{"formula": "amorphous SiO2 with 4.1 OH per 100 Å² of surface", "case": "reaction O-H* + Ru(EtCp)(dmpd) → O-Ru(EtCp)* + Hdmpd (Ru(EtCp)(dmpd) = (2,4-dimethylpentadienyl)(ethylcyclopentadienyl)ruthenium) at a full inhibitor layer of (dimethylamino)trimethylsilane (bound by SiMe3(NMe2) + H* → SiC3H9* + C2H7N; 2.8 per nm²), less one molecule per cell,, 1.45 nm² of surface per supercell", "xc": "ωB97M-V//r2SCAN+rVV10", "remark": "not checked against measurements; one patch of a glass that a learned potential made; the slab has a lower form; the top may be a constrained point on the way into the layer", "transition-state energy (relative to the separated reactants) [eV]": 0.88, "shift of the transition-state energy by the inhibitor (inhibited less uninhibited surface, each at its best site) [eV]": 1.33}
{"formula": "gas-phase dissociative ionization e⁻ + InF3(SMe2) → InF2(SMe2) + F⁺ + 2 e⁻", "xc": "r2SCAN-D4//ωB97X-D3(BJ)", "remark": "not checked against measurements", "thermochemical threshold energy at 0 K [eV]": 22.15}
{"formula": "clean Mo(110)", "case": "full inhibitor layer of diethyl sulfide (bound by Et2S → C2H5S* + C2H5*), inhibitor coverage 2.6 nm⁻² (molecules), 1.54 nm² cell", "xc": "r2SCAN+rVV10", "remark": "this method missed its lab check on layers' densities and losses", "mean reaction energy per molecule [eV]": -3.48, "reaction energy of putting back the most weakly held molecule [eV]": -3.19}
{"formula": "bare, unpassivated NiSi(010) (space group No. 62, Pnma setting, b shortest)", "case": "adsorbed atomic Cl, surface coverage 0.89 nm⁻²", "xc": "r2SCAN on r2SCAN+rVV10 geometries", "remark": "the thin slab distorts; the surface is metastable, as it has a lower form", "work function with the adsorbate [eV]": 4.91}
{"formula": "(0001) face of beta-Si3N4 bearing 6.0 NH2 and 6.0 NH species per square nanometre", "case": "Cl atom (in Cl2H2NZr; bonded to Zr; accepting an H bond from N; Cl-Zr 2.56 Å) of the adsorbed product of the step N-ZrCl3* + NH3 → N-ZrCl2(NH2)* + HCl (earlier: ZrCl4 binds at N-H and loses Cl as HCl), surface coverage 0.67 nm⁻²", "xc": "r2SCAN ΔSCF on r2SCAN+rVV10 geometries", "remark": "not checked against measurements; the product may have lower forms", "core-level Cl 2p3/2 binding-energy shift (relative to Cl bonded to Zr in gaseous ZrCl4) [eV]": -4.39, "initial-state part of the Cl 2p3/2 shift (relative to Cl bonded to Zr in gaseous ZrCl4) [eV]": -3.46, "final-state (screening) part of the Cl 2p3/2 shift (relative to Cl bonded to Zr in gaseous ZrCl4) [eV]": -0.93}
{"formula": "bare Ru(0001)", "case": "reaction CoCp(CO)2 → Co(C5H5)(CO)* + CO* (CoCp(CO)2 = dicarbonyl(cyclopentadienyl)cobalt) at a full inhibitor layer of (dimethylamino)trimethylsilane (bound by SiMe3(NMe2) → SiC5H14N* + ½ H2; 1.9 per nm²), less one molecule per cell,, 1.57 nm² cell, gas at 10 Pa", "xc": "transition-state theory on rev-vdW-DF2//r2SCAN+rVV10", "remark": "not checked against measurements; with estimated vibrations", "log10 of the reaction probability per collision (250 °C)": 0.0}
{"formula": "the gas-phase reaction HfCp2Cl2 + cyclo[OSiH2OSiH2] → Hf(OSiH2OSiH2Cl)Cp2Cl", "case": "second reactant: a molecular model of a siloxane ring of two Si; surface modeled: silica", "xc": "ωB97M-V//ωB97X-D3(BJ)", "Eckart tunneling factor at the highest transition state (100 °C)": 1, "Eckart tunneling factor at the highest transition state (200 °C)": 1, "Eckart tunneling factor at the highest transition state (300 °C)": 1, "Eckart tunneling factor at the highest transition state (400 °C)": 1}
{"formula": "Cu", "sg": "Fm-3m", "case": "Ti-H pair (Ti on Cu's site and interstitial H), 108-site supercell, 4.05 Å apart, sharing 1 host neighbour, H beside 6 Cu", "xc": "DFT-r2SCAN", "change in the relaxation volume on pairing [Å³]": 0.1, "largest displacement of a host atom [Å]": 0.05, "Bader charge of Ti [e]": 1.39, "shortest Ti-Cu distance [Å]": 2.56, "displacement of Ti off the lattice site [Å]": 0.02, "Bader charge of H [e]": -0.29}
{"formula": "amorphous InGaZnO4", "case": "O atom (bonded to 3 In and 1 Zn; 2.78 Å from the defect) at an O vacancy holding one H (charge -1; as H on metal; the missing O was bonded to 3 In; nearest metals In at 1.9 Å, In at 2.0 Å, In at 2.2 Å, Zn at 3.0 Å and In at 3.1 Å)", "xc": "DFT-r2SCAN", "remark": "not checked against measurements; a learned potential made the glass; it may ionize in a larger cell; metals trap two of the electrons, and in HSE06 such forms are almost never as stable as charge +1; without the cell's charged background, about 0.2 eV higher per unit of positive charge; with the core hole its sign may differ", "initial-state O 1s binding-energy shift (relative to its element's mean in the defect-free film) [eV]": 0.03, "initial-state O 1s binding-energy shift (relative to the same atom without the defect) [eV]": -0.08}
{"formula": "gaseous GaH2(NH3)", "case": "name: amminedihydridogallium", "xc": "CCSD(T)//ωB97X-D3(BJ)", "remark": "not checked against measurements", "vertical ionization energy [eV]": 6.57, "adiabatic ionization energy [eV]": 5.58, "adiabatic electron affinity (the anion is in loosely held pieces) [eV]": 0.74, "anion vertical detachment energy (the anion is in loosely held pieces) [eV]": 1.79}
{"formula": "gas-phase dissociation CoCl2(SMe2) → CoCl(SMe2) + Cl", "xc": "ωB97M-V//ωB97X-D3(BJ)", "remark": "not checked against measurements", "bond dissociation energy at 0 K [eV]": 3.62}
{"formula": "InCl2(NH3)⁻(g) → InCl2⁻(g) + NH3(g)", "xc": "ωB97M-V//ωB97X-D3(BJ)", "remark": "not checked against measurements", "dissociation energy at 0 K [eV]": 0.29}
{"formula": "NiO + I channel of gas-phase NiOI dissociation", "xc": "r2SCAN-D4//ωB97X-D3(BJ)", "remark": "not checked against measurements", "bond dissociation energy at 0 K [eV]": 2.56}
{"formula": "the gas-phase oxidative addition RuCl2(CO)2 + Si2H6 → Ru(SiH3)2Cl2(CO)2", "xc": "PW6B95-D3(BJ)//ωB97X-D3(BJ)", "remark": "the same calculation in ωB97M-V missed its lab check on transition metals' reaction enthalpies; a species has a lower, rearranged form; the path may end in a higher isomer of the product; a species is a high-lying triplet, not what would really form", "reaction enthalpy at 298 K [kJ/mol]": 25.3}
{"formula": "Er-substituted m-phase HfO2 (P21/c) with an Er cation fraction of 6.25% and a compensating O-vacancy fraction of 1.56%", "case": "zero external stress, random alloy modelled by one Hf30Er2O63 SQS", "xc": "DFT-r2SCAN", "mean static permittivity (at fixed strain)": 17.3, "lowest principal static permittivity (at fixed strain)": 14.7, "middle principal static permittivity (at fixed strain)": 17.8, "highest principal static permittivity (at fixed strain)": 19.4}
{"formula": "the gas-phase dissociation TaCl(OEt)⁺ → Ta(OEt)⁺ + Cl", "xc": "ωB97M-V//ωB97X-D3(BJ)", "remark": "not checked against measurements; a ground state's spin is unsure", "dissociation energy at 0 K [eV]": 4.78}
{"formula": "N vacancy near the interface of Si3N4 deposited on the polar faces of Al0.25Ga0.75N", "case": "3.9 Å into the Al0.25Ga0.75N from interface 1, the metal face, (0001), of Al0.25Ga0.75N against Si3N4, total charge +2, reaction: H in the N vacancy → the vacancy + H on a nearby anion", "xc": "DFT-HSE06", "remark": "one path at one site in one model; the products have a lower arrangement; not checked against measurements", "reverse barrier [eV]": 0.87, "reaction energy (final less initial state) [eV]": 1.39}
{"formula": "reaction Ir(MeCp)(cod)* + O* → Ir(cyclo[C(CH2)CHCHCHCH])(cod)* + OH* on Ir(111)", "case": "cod: 1,5-cyclooctadiene", "xc": "rev-vdW-DF2", "remark": "this method missed its lab check", "activation barrier from the separately adsorbed reactants [eV]": 1.14}
{"formula": "gas-phase reaction CrCl3 → CrCl2 + Cl", "xc": "a collision-limit estimate on ωB97M-V//PBE0-D3(BJ)", "remark": "not checked against measurements", "log10 of an upper bound on the high-pressure rate constant in s⁻¹ (200 °C)": -13.6, "log10 of an upper bound on the high-pressure rate constant in s⁻¹ (300 °C)": -8.3, "log10 of an upper bound on the high-pressure rate constant in s⁻¹ (400 °C)": -4.6}
{"formula": "TiN(111) terminated by a full O overlayer where the next N plane would sit, with one H per three O", "case": "reaction O-H* + MoO2Cl2 → O-MoO2Cl* + HCl, 0.93 nm² of surface per supercell", "xc": "optB88-vdW//r2SCAN+rVV10", "remark": "r2SCAN+rVV10 missed its lab check on barriers; crowded by its periodic images; the adsorbed molecule is an ion; the path was followed in a higher electronic state", "activation barrier (from the adsorbed state) [eV]": 0.75}
{"formula": "amorphous 2:1:1 indium-gallium-zinc oxide", "case": "O atom (bonded to 1 In, 1 Ga and 1 Zn; 2.72 Å from the defect) at an O vacancy holding one H (charge -1; as H on metal; the missing O was bonded to 1 In and 2 Ga; nearest metals Ga at 1.9 Å, In at 2.0 Å, Ga at 2.7 Å, Zn at 3.1 Å and Zn at 3.3 Å)", "xc": "DFT-r2SCAN", "remark": "such values missed their lab check; a learned potential made the glass; it may ionize in a larger cell; metals trap two of the electrons, and in HSE06 such forms are almost never as stable as charge +1", "quadrupole coupling C_Q of ¹⁷O [MHz]": 5.08, "field-gradient asymmetry η": 0.61}
{"formula": "hcp Ru(0001) / 4 atomic planes of CsCl-type NiAl(110) / hcp Ru(0001) junction", "case": "lowest layer listed first, matched at 13:7:13 surface cells, strain within 1.5%, close-packed rows parallel", "xc": "DFT-r2SCAN", "remark": "an idealized interface", "net Bader charge per area of the lower Ru [e/nm²]": -5.1, "net Bader charge per area of the NiAl [e/nm²]": 10.3, "net Bader charge per area of the upper Ru [e/nm²]": -5.1}
{"formula": "unpassivated, adsorbate-free p(2x2) Si(100) with asymmetric surface dimers", "case": "PCl3 adsorbed, in-plane cell area 1.18 nm², pressure of the gas 10 Pa", "xc": "transition-state theory on HSE06-D3(BJ)//r2SCAN+rVV10", "remark": "not checked against measurements", "log10 of the equilibrium fractional coverage by the intact molecule, ignoring reactions (250 °C)": -1.4}
{"formula": "W atom inserted into amorphous Ta50C25N25", "case": "seeded in the largest open-volume sites and relaxed, site-averaged", "xc": "PBEsol on r2SCAN geometries", "remark": "the same calculation in r2SCAN missed its lab check; a learned potential made the glass; the glass settled further at some sites; single hops understate the barrier to diffusion", "barrier of the easiest single hop [eV]": 2.46, "solution energy at the easiest hop's saddle (against bulk W) [eV]": 2.77}